Computed values

inward diffusion of F on Ru/Si-terminated RuSi (110) (CsCl type), 1.4 F atoms/nm², from the lowest-energy site within 2.15 Å below the surface to the lowest-energy site at a depth of 2.15–4.3 Å by r²SCAN+rVV10 on rescaled rev-vdW-DF2 geometries (remark: not checked against measurements; the shallow and deep sites lie at nearly one depth; a host atom moved far off its site; metastable, as a structure with a displaced host atom lies lower) => overall barrier (without zero-point energy) 0.05 eV
hydrogen in-diffusion at the Mo/Si-terminated tetragonal MoSi2(110) surface, adsorbed hydrogen at 9.3 atoms per nm² (5 per cell), only the most loosely bound atom leaving the adlayer, from its most favorable surface site to its most favorable site at most 2.15 Å below the surface by BEEF-vdW on rescaled rev-vdW-DF2 geometries (remark: not checked against measurements; metastable, as a structure with two adatoms bonded lies lower) => overall barrier (without zero-point energy) 1.35 eV
hydroxylated α-Al2O3(0001) (15.3 bridging OH nm⁻²), reaction O-H* + As(NMe2)3 → O-As(NMe2)2* + HNMe2 (first ligand exchange), lateral cell size 1.37 nm² by HSE06-D3(BJ)//r²SCAN+rVV10 (remark: r2SCAN+rVV10 missed its lab check on barriers; includes a rearrangement after desorption) => overall barrier (largest rise from any state to a later one, desorption included) 1.21 eV
outward diffusion of B at the Si-terminated ZrSi2(021) surface, axes c < a < b, 1.6 B atoms/nm², from its most stable site 2.58 to 5.16 Å deep to that up to 2.58 Å deep by r²SCAN+rVV10 on rescaled rev-vdW-DF2 geometries (remark: not checked against measurements; metastable, as a structure with a displaced host atom lies lower; the saddle leads to a state with a displaced host atom) => overall barrier (without zero-point energy) 0.68 eV
inward diffusion of N at the Ru(10-10) surface, the most weakly bound atom of an adsorbed layer of 10.1 N atoms/nm² (7 per cell), with the others left on the surface, from its most stable site on the surface to that up to 2.15 Å deep by RPBE on rescaled rev-vdW-DF2 geometries (remark: not checked against measurements; metastable, as a structure with two adatoms bonded lies lower; the saddle leads to a state with another adatom moved) => overall barrier (without zero-point energy) 0.86 eV
otherwise clean Ge(001)-2×1, reaction B(C2H5)2* → BC2H5* + H* + C2H4(g) (β-hydride elimination; the group's β H atom goes to a surface Ge atom that is three or more bonds from its site) at the two atoms of one dimer (Ge-B(C2H5)2 and Ge-H), 2.56 nm² cell by HSE06-D3(BJ)//r²SCAN+rVV10 (remark: not checked against measurements; a spin crossing wasn't calculated; the saddle covers only part of the step) => overall barrier (largest rise from any state to a later one, desorption included) 2.62 eV
inward migration of hydrogen at the aluminum-terminated θ-CuAl2(001) surface, 1.4 H atoms/nm², from the lowest-energy site within 2.15 Å below the surface to the lowest-energy site at a depth of 2.15–5 Å by RPBE on rescaled rev-vdW-DF2 geometries (remark: not checked against measurements) => overall barrier (without zero-point energy) 0.25 eV
(101) surface of α-cristobalite SiO2 with 4.9 Q³ silanols per nm², reaction O-Y(C5H5)2* + H2O → O-Y(C5H5)(OH)* + CpH (co-reactant's ligand exchange; following O-H* + YCp3 → O-Y(C5H5)2* + CpH; the grafted Y is bonded to one O and one OH of the surface), lateral cell size 1.63 nm² by r²SCAN+rVV10 (remark: this method missed its lab check on barriers; the path ends above the lowest product, and the step's own rise may be far lower) => overall barrier (largest rise from any state to a later one, desorption included) 1.87 eV